With r²SCAN, we obtain for the (0001) surface of DyNi3Al9 (R32) (no spin) an E$_{surf}$ of 1.6 J m⁻². With r2SCAN+rVV10, we obtain for the (001) surface of SmHgW2O8 (P-1) (another cut) an E$_{surf}$ of 0.6 J m⁻². Calculations on the (110) facet of NaW(O$_{2}$)F$_{5}$ (Fmm2, orthorhombic) with r2SCAN+U+rVV10 (remark: perhaps lowered by a distortion) yield an E$_{surf}$ of 0.2 J m⁻². With r²SCAN, we obtain for the (13-1) facet of TaW$_{2}$GeSi$_{5}$ (C2, monoclinic) an E$_{surf}$ of 1.9 J m⁻². Calculations on the (0001) facet of MnTcN (P6$_{3}$mc, hexagonal) with r²SCAN yield an E$_{surf}$ of 2.1 J m⁻². Calculations on the (001) surface of HfCuSi (Pnma) with r²SCAN yield an E$_{surf}$ of 2.1 J m⁻². With r²SCAN, we obtain for the (011) facet of Cs$_{6}$InGaSb$_{4}$ (P2$_{1}$/m, monoclinic) an E$_{surf}$ of 0.2 J m⁻². Calculations on the (11-1) facet of Bi$_{8}$TiF$_{6}$ (P2$_{1}$/m, monoclinic) with r²SCAN yield an E$_{surf}$ of 0.1 J m⁻². With r²SCAN, we obtain for the (11-20) facet of rhenium triboride (P-3m1, trigonal) an E$_{surf}$ of 3.4 J m⁻². Calculations on the (001) facet of KNaCu$_{6}$S$_{4}$ (C2/m, monoclinic) with r2SCAN+rVV10 yield an E$_{surf}$ of 0.5 J m⁻². With GGA-PBEsol, we obtain for the (30-31) surface of hexagonal WC (P-6m2) an E$_{surf}$ of 4.1 J m⁻². As measured, WC (P-6m2) has a mean surface energy of 2.8 J/m². Calculations on the (001) facet of Cs$_{5}$Ta$_{2}$Nb$_{3}$O$_{10}$F$_{10}$ (I4/m, tetragonal) with r²SCAN yield an E$_{surf}$ of 0.2 J m⁻². With r²SCAN, we obtain for the (100) facet of gallium(II) oxide (Pnnm, orthorhombic) an E$_{surf}$ of 1.0 J m⁻². With r²SCAN, we obtain for the (20-21) facet of Hf$_{3}$Ti$_{2}$Si$_{3}$B (P6$_{3}$/mcm, hexagonal) an E$_{surf}$ of 2.5 J m⁻². Calculations on the (001) facet of CuAu-ordered copper aluminum selenide with r²SCAN (remark: may be polar) yield an E$_{surf}$ of 1.3 J m⁻². Calculations on the (710) facet of Pb$_{6}$ZrO$_{8}$ (P2$_{1}$/c, monoclinic) with r²SCAN (remark: perhaps lowered by a distortion) yield an E$_{surf}$ of 0.6 J m⁻².